First-principles data

crystal	system	method	remark	out-of-plane IR intensity per cell [km/mol]
a-SiO2 (4.1 OH/nm²)	band of the bend of OH bonded to Si (mixed with the Si-O stretch of OH bonded to Si; the higher in wavenumber of 2 such; one mode per cell) at the reacting site before the step O-H* + O-HfBr3* → (O)2HfBr2* + HBr (earlier: HfBr4 binds at O-H and loses Br as HBr), cell covering 1.5 square nanometres	rev-vdW-DF2	not checked against measurements; one small patch, and a learned potential made the glass	3.7
clean (0001) surface of ruthenium	band of the symmetric In-C stretch of CH3 bonded to In (one mode per cell) at the reacting site after the step InMe3 → InMe2* + Me*, cell covering 1.0 square nanometres	r2SCAN+rVV10	not checked against measurements; the product may have lower forms	4.2